Computed values

Crystal, Space group, Theory, Result
MgPt2Si, Cmcm, r²SCAN, mean Mg Bader volume 5.4 Å³; mean Pt Bader volume 22.9 Å³; mean Si Bader volume 10.4 Å³
Ag8AuIn2, No. 12, r²SCAN, mean Ag Bader volume 17.7 Å³; mean Au Bader volume 20.4 Å³; mean In Bader volume 18.9 Å³
La4AsP2, No. 63, r2SCAN+rVV10, mean La Bader volume 25.9 Å³; mean As Bader volume 37.8 Å³; mean P Bader volume 31.9 Å³
Ni2Al, C2/m, r²SCAN, mean Ni Bader volume 14.2 Å³; mean Al Bader volume 5.4 Å³
Ag2Zn2Al3, C2/m, r²SCAN, mean Ag Bader volume 19.8 Å³; mean Zn Bader volume 15.9 Å³; mean Al Bader volume 14.2 Å³
KNaSO4, No. 156, r²SCAN, mean K Bader volume 18.1 Å³; mean Na Bader volume 8.8 Å³; mean S Bader volume 3.5 Å³; mean O Bader volume 16.5 Å³
CaRuF6, No. 149, r²SCAN, mean Ca Bader volume 12.1 Å³; mean Ru Bader volume 10.5 Å³; mean F Bader volume 15.4 Å³
Pb2(BO3)F, No. 176, r²SCAN, mean Pb Bader volume 24.4 Å³; mean B Bader volume 1.6 Å³; mean O Bader volume 15.7 Å³; mean F Bader volume 15.2 Å³
TaFeIrGa, No. 216, r²SCAN, mean Ta Bader volume 12.9 Å³; mean Fe Bader volume 12.1 Å³; mean Ir Bader volume 20.3 Å³; mean Ga Bader volume 12.0 Å³
Li5ScO4, No. 10, r²SCAN, mean Li Bader volume 2.9 Å³; mean Sc Bader volume 8.4 Å³; mean O Bader volume 16.2 Å³
GeAsTe3, P21/m, r2SCAN+rVV10, mean Ge Bader volume 18.4 Å³; mean As Bader volume 20.1 Å³; mean Te Bader volume 34.9 Å³
Ba3CaZn2, P4/mmm, r²SCAN, mean Ba Bader volume 35.2 Å³; mean Ca Bader volume 57.9 Å³; mean Zn Bader volume 39.2 Å³
Ag3(AsF6)Cl2, No. 12, r²SCAN, mean Ag Bader volume 21.6 Å³; mean As Bader volume 5.0 Å³; mean Cl Bader volume 27.3 Å³; mean F Bader volume 13.8 Å³
C16H13ClN2O3, Cc, r2SCAN+rVV10, mean C Bader volume 10.1 Å³; mean H Bader volume 5.6 Å³; mean O Bader volume 16.3 Å³; mean N Bader volume 12.3 Å³; mean Cl Bader volume 30.0 Å³
CsRe3S4Br2, No. 14, r2SCAN+rVV10, mean Cs Bader volume 38.2 Å³; mean Re Bader volume 13.2 Å³; mean S Bader volume 26.9 Å³; mean Br Bader volume 37.5 Å³
Rb2K2V2O7, C2/m, r²SCAN, mean Rb Bader volume 25.5 Å³; mean K Bader volume 19.7 Å³; mean V Bader volume 7.7 Å³; mean O Bader volume 18.5 Å³
Cu4Sn2S5, R-3m, r²SCAN, mean Cu Bader volume 13.2 Å³; mean Sn Bader volume 20.3 Å³; mean S Bader volume 22.8 Å³
CsTaWO6, No. 74, r²SCAN, mean Cs Bader volume 36.4 Å³; mean Ta Bader volume 8.9 Å³; mean W Bader volume 8.5 Å³; mean O Bader volume 14.4 Å³
La3Mg, No. 139, r²SCAN, mean La Bader volume 35.1 Å³; mean Mg Bader volume 28.6 Å³
C32H28Br2N8O2, No. 2, r2SCAN+rVV10, mean C Bader volume 10.1 Å³; mean H Bader volume 6.2 Å³; mean O Bader volume 15.8 Å³; mean N Bader volume 15.8 Å³; mean Br Bader volume 35.9 Å³
Rh3Zn2Ga, No. 65, r²SCAN, mean Rh Bader volume 16.2 Å³; mean Zn Bader volume 10.4 Å³; mean Ga Bader volume 10.7 Å³
Ta2Ir2GaSb, No. 122, r²SCAN, mean Ta Bader volume 14.9 Å³; mean Ir Bader volume 23.9 Å³; mean Ga Bader volume 14.9 Å³; mean Sb Bader volume 20.9 Å³
RbCuMnS2, No. 119, r²SCAN, mean Rb Bader volume 26.4 Å³; mean Cu Bader volume 13.6 Å³; mean Mn Bader volume 12.3 Å³; mean S Bader volume 27.4 Å³
C10H10N6O, No. 15, r2SCAN+rVV10, mean C Bader volume 9.3 Å³; mean H Bader volume 4.8 Å³; mean O Bader volume 22.2 Å³; mean N Bader volume 13.4 Å³
HfRuRhZn, No. 47, r²SCAN, mean Hf Bader volume 12.1 Å³; mean Ru Bader volume 18.1 Å³; mean Rh Bader volume 18.0 Å³; mean Zn Bader volume 11.9 Å³
Zr3Fe4Ge2, No. 189, r²SCAN, mean Zr Bader volume 14.3 Å³; mean Fe Bader volume 15.1 Å³; mean Ge Bader volume 20.9 Å³
C4H7CdN3O6S, No. 2, r2SCAN+rVV10, mean Cd Bader volume 14.7 Å³; mean C Bader volume 6.1 Å³; mean O Bader volume 16.2 Å³; mean N Bader volume 13.7 Å³; mean H Bader volume 2.5 Å³; mean S Bader volume 29.4 Å³
TlSmW2O8, No. 15, r²SCAN, mean Tl Bader volume 25.8 Å³; mean Sm Bader volume 14.9 Å³; mean W Bader volume 9.2 Å³; mean O Bader volume 13.2 Å³
RaGa2I8, No. 12, r2SCAN+rVV10, mean Ra Bader volume 35.7 Å³; mean Ga Bader volume 15.1 Å³; mean I Bader volume 50.8 Å³
Zn4In, No. 63, r²SCAN, mean Zn Bader volume 15.7 Å³; mean In Bader volume 21.4 Å³
Sr2NiPtZn6, No. 225, r²SCAN, mean Sr Bader volume 20.6 Å³; mean Ni Bader volume 16.0 Å³; mean Pt Bader volume 27.1 Å³; mean Zn Bader volume 21.0 Å³
NaIn(CO3)2, No. 148, r²SCAN, mean Na Bader volume 8.2 Å³; mean In Bader volume 11.5 Å³; mean C Bader volume 3.1 Å³; mean O Bader volume 14.3 Å³